{"compound": "rhombohedral Sc2MgTiB4N2", "space_group": "R-3m, #166", "method": "DFT-r2SCAN", "density [g/cm³]": 3.87, "E_compound − E_competing phases [meV per atom]": 84, "cohesive energy E_c [eV/atom]": 6.08, "total density of states (TDOS) at E_F [per eV per atom]": 0.09}
{"compound": "DySb2AsSe6", "space_group": "P21/m", "method": "r²SCAN+rVV10", "density [g/cm³]": 6.03, "E_compound − E_competing phases [meV per atom]": 38}
{"compound": "monoclinic Cu5ZnGe6O18", "space_group": "P2/m, #10", "method": "DFT-r2SCAN", "density [g/cm³]": 5.03, "E_compound − E_competing phases [meV per atom]": 43, "cohesive energy E_c [eV/atom]": 4.60}
{"compound": "rhombohedral Dy3O4F", "space_group": "R-3m, #166", "method": "DFT-r2SCAN", "density [g/cm³]": 8.93, "E_compound − E_competing phases [meV per atom]": 35}